Simulation summary

We ran r2SCAN on Eu2Rh3IrAs4 (No. 115) and found that its net moment is 0.00 μB per atom. When MnFe2CoB4 (No. 6) is calculated with r2SCAN, the net moment is 0.00 μB per atom. When MgCuAs (No. 65) is calculated with r2SCAN, the net moment is 0.00 μB per atom. When Sr3La2Sn3 (Cmcm) is calculated with r2SCAN, the net moment is 0.00 μB per atom.